First-principles data

When RuCo2Ni3Al6 (space group P2/m) is calculated with GGA-PBEsol, the DOS near EF (about ±0.4 eV) is 0.432 states/eV per atom, the spin polarization near the Fermi level is 3.97 %, the VRH shear modulus G is 91.11 GPa, the Hill-averaged Young's modulus is 234.9 GPa, the largest local spin magnetic moment μ_spin is 0.270 μ_B and the Poisson's ratio from the Hill-averaged bulk and shear moduli is 0.289.

We ran HSE on a TiBi4(001) slab (space group C2/c) (4.5 Å film) and found that its electron work function is 4.0 eV.

We ran SOGGA on a Ti3Mo(110) slab (space group Imma) (9.0 Å film) (remark: doubtful: it includes the strain energy of another functional's geometry) and found that its surface energy is 2.2 J/m².

We ran GGA-PBEsol on a Mg2CuAl(0001) slab (space group P6_3/mmc) (12.6 Å film) and found that its electron work function is 2.9 eV.

We ran BEEF-vdW on a neutral La vacancy (8-fold site) in La8SiBi5 (space group I-4) (28-atom cell) and found that its DOS near EF (about ±0.4 eV) is 0.924 states/eV per atom.

We ran r²SCAN on the Cd_Hf defect in hexagonal hafnium diboride (1 in 8) and found that its lattice parameter a is 3.130 Å, its cell parameter along the c axis is 3.548 Å, its average nearest-neighbor distance at the 12-coordinate dopant site is 2.570 Å and its relative variation of the volume per atom is 1.559 %.

We ran LDA on a VCo2NiSi5(100) slab (space group Imm2) (5.6 Å film) and found that its electron work function is 4.7 eV.

We ran GGA-PBEsol on the Zn_Si defect in TaNiSi (space group R-3m) (1 in 8) and found that its ΔE_sub is 1.2 eV.

We ran r²SCAN+rVV10 on LiZrRhSn (space group F-43m) and found that its CBM effective mass is 2.47 mₑ.

When the Ni_Au defect in NbAu2 (space group P6/mmm) (1 in 18) is calculated with r²SCAN+rVV10, the ΔE_sub is -0.2 eV.

When the (110) surface of PdAuIn2 (space group P4/mmm) (7.0 Å film) is calculated with GGA-PBEsol, the electron work function is 4.5 eV.

We ran MACE-MPA-0 (machine-learned potential) on the C_N defect in dicalcium nitride (space group R-3m) (1 in 16) and found that its ΔE_sub is 3.3 eV.

We ran r²SCAN on the Mo_Sc defect (site 1 of 2) in scandium sesquisulfide (space group Fddd) (1 in 16) and found that its lattice parameter a is 7.412 Å, its lattice parameter b is 10.40 Å, its cell parameter along the c axis is 22.00 Å, its average nearest-neighbor distance at the 6-coordinate dopant site is 2.528 Å and its relative variation of the volume per atom is -0.766 %.

We ran GGA-PBEsol on the Al_Zn defect (site 3 of 4) in Cd3Zn4SSe6 (space group Cm) (1 in 12) and found that its computed largest spacing between adjacent energy levels near the Fermi level is 0.764 eV and its computed occupied-unoccupied gap is 0.000 eV.

We ran r²SCAN on Ca substituting for Pd in PdTe2 (space group P-3m1) (1 in 9) and found that its DOS near EF (about ±0.4 eV) is 0.492 states/eV per atom.

We ran r²SCAN on the (11-20) surface of SrPbSe2 (space group R-3m) (4.4 Å film) and found that its computed band gap is 2.8 eV.

We ran r²SCAN on Zr2AlSi2 (space group C2/c) and found that its cell volume per atom is 17 Å³ per atom.

We ran r²SCAN+SOC on the W_Mo defect (site 3 of 4) in TaMo3 (space group P-1) (1 in 24) (remark: doubtful: it includes the strain energy of another functional's geometry) and found that its ΔE_sub is 0.1 eV.

When the (110) surface of Ag4CuIn (space group P4/mmm) (4.2 Å film) is calculated with r²SCAN, the surface energy is 0.9 J/m².

We ran HSE on the neutral v_Ag defect in Ag3VSe4 (space group P-43m) (32-atom cell, from the pure elements) (remark: doubtful: it includes the strain energy of another functional's geometry) and found that its ΔEf is 0.9 eV.

When Li substituting for Zn in LaPt4Zn (space group Cmmm) (1 in 6) is calculated with r²SCAN+SOC, the DOS near EF (about ±0.4 eV) is 0.439 states/eV per atom.

When the (11-20) surface of 1T-PdSe2 (space group P-3m1) (9.4 Å film) is calculated with HSE, the DOS near EF (about ±0.2 eV) is 0.104 states/eV per atom.

When Ti3Nb2CN4 (space group I4mm) is calculated with r²SCAN, the lattice parameter a is 3.064 Å and the cell parameter along the c axis is 21.61 Å.

We ran GGA-PBEsol on a BaIrGe(100) slab (space group P4/nmm) (6.3 Å film) and found that its DOS near EF (about ±0.2 eV) is 0.462 states/eV per atom.